formula, case, functional, kinetic energy of the chlorine atom's motion normal to the surface at 10.04 fs into the trajectory [eV], kinetic energy of the chlorine atom's motion normal to the surface at 21.86 fs into the trajectory [eV], kinetic energy of the chlorine atom's motion normal to the surface at 35.03 fs into the trajectory [eV], kinetic energy of the chlorine atom's motion normal to the surface at 50.43 fs into the trajectory [eV], kinetic energy of the chlorine atom's motion normal to the surface at 72.43 fs into the trajectory [eV], kinetic energy of the chlorine atom's motion normal to the surface at 96.63 fs into the trajectory [eV]
H-terminated Si(110) (one H per surface Si) after addition of 0.8 HCl per nm², "recoil ejection of Cl from the surface, outward normal impulse on the chlorine atom, bound to 1 surface silicon atom and recessed 0.85 Å from the highest atom, recoil energy 5.128 eV, one trajectory in a 1.25 nm² cell at 0 K", r2SCAN molecular dynamics, 4.34, 3.13, 2.14, 1.39, 0.85, 0.62